DFT results

Zr4Ge3 (zirconium germanide) [I-43d] / r2SCAN / shear modulus μ: 67 GPa / Young's modulus: 172 GPa
Sc2WO6 (scandium tungsten oxide) [P2/c] / r2SCAN / shear modulus μ: 77 GPa / Young's modulus: 204 GPa
Ba7Hf4O13 (barium hafnium oxide) [I4/mmm] / r2SCAN / shear modulus μ: 50 GPa / Young's modulus: 119 GPa
Gd4PdGa12 intermetallic [Im-3m] / r2SCAN / shear modulus μ: 59 GPa / Young's modulus: 144 GPa
Nb2CSe2 [P-3m1] / r2SCAN / shear modulus μ: 38 GPa / Young's modulus: 92 GPa
Al3BC [P63cm] / r2SCAN / shear modulus μ: 140 GPa / Young's modulus: 321 GPa
Pd5AuSn2 [P4/mmm] / r2SCAN / shear modulus μ: 47 GPa / Young's modulus: 129 GPa
BaCHF2 [P-1] / r²SCAN+rVV10 / shear modulus μ: 24 GPa / Young's modulus: 62 GPa
GeSi4C5 [P63mc] / r²SCAN+rVV10 / shear modulus μ: 192 GPa / Young's modulus: 448 GPa
AgMg2AlS4 (silver magnesium aluminum sulfide) [I-4] / r2SCAN / shear modulus μ: 21 GPa / Young's modulus: 58 GPa
ZrCu2Ge2 (zirconium copper germanide) [I4/mmm] / r2SCAN / shear modulus μ: 40 GPa / Young's modulus: 109 GPa
Fe2 Ge1 Si1 Zr2 [P-6] / r2SCAN / shear modulus μ: 87 GPa / Young's modulus: 217 GPa
Hg1 Se1 Te1 W7 [P4/nmm] / r²SCAN+rVV10 / shear modulus μ: 43 GPa / Young's modulus: 110 GPa
N1 Nb1 O7 Rb4 Sr2 Zr1 [P1] / r²SCAN+rVV10 / shear modulus μ: 44 GPa / Young's modulus: 109 GPa
Cs1 Hf5 In12 Sc13 Se36 [P2/m] / r²SCAN+rVV10 / shear modulus μ: 17 GPa / Young's modulus: 43 GPa
Mo2Si (molybdenum silicide) [P4/nmm] / PBEsol / shear modulus μ: 141 GPa / Young's modulus: 357 GPa
CsNd8Co8Si8 (cesium neodymium cobalt silicide) [Cmmm] / r²SCAN+rVV10 / shear modulus μ: 16 GPa / Young's modulus: 40 GPa
ScMo3 intermetallic [Fm-3m] / r2SCAN / shear modulus μ: 59 GPa / Young's modulus: 160 GPa
B4 Cs3 K1 Na8 O12 [Pmm2] / r2SCAN / shear modulus μ: 24 GPa / Young's modulus: 63 GPa
Ba1 La2 N1 O2 [P-3m1] / r²SCAN+rVV10 / shear modulus μ: 59 GPa / Young's modulus: 152 GPa
Cs1 Cu1 Lu2 Se3 Te1 [P3m1] / r²SCAN+rVV10 / shear modulus μ: 25 GPa / Young's modulus: 64 GPa
Ge1 O8 Sn3 [Cmmm] / r2SCAN / shear modulus μ: 107 GPa / Young's modulus: 277 GPa
Zr3Pd5In intermetallic [P4/nmm] / r2SCAN / shear modulus μ: 44 GPa / Young's modulus: 119 GPa
Hf4WC5 [P63/mmc] / r2SCAN / shear modulus μ: 206 GPa / Young's modulus: 494 GPa